Compound, Case, Functional, Remark, Vertical level above valence band of amorphous InGaZnO4 (charge +1 to +2) [eV], Relaxation energy after the vertical transition (charge +1 to +2) [eV], Mass-weighted displacement ΔQ between the charge states (+2/+1) [amu^½ Å]
V_O near the a-Al2O3/a-InGaZnO4 interface, "5.1 Å into the amorphous InGaZnO4 from interface 2, at a site bonded to 2 In + 2 Zn", DFT-HSE06, one site in one model; one charge is only metastable; the glass itself may hold the carrier; includes a wider rearrangement of the stack; not converged with the cell's size; a lower structure may be missing; this method missed its lab check; includes rebonding, 1.22, 2.12, 26.4
an O vacancy near the interface of amorphous SiO2 on amorphous InGaZnO4, "2.2 Å into the amorphous InGaZnO4 from interface 1, at a site bonded to 1 Ga + 1 In + 1 Zn", DFT-HSE06, one site in one model; one charge is only metastable; the glass itself may hold the carrier; a lower structure may be missing; this method missed its lab check; includes rebonding, 0.54, 2.73, 14.7
V_O near the a-HfO2/a-InGaZnO4 interface, "0.7 Å into the amorphous InGaZnO4 from interface 1, at a site bonded to 1 Hf + 1 In + 1 Zn", DFT-HSE06, one site in one model; one charge is only metastable; the glass itself may hold the carrier; a nearby site is lower; a lower state of another sort isn't counted; a lower structure may be missing; this method missed its lab check; includes rebonding, 1.28, 1.49, 16.4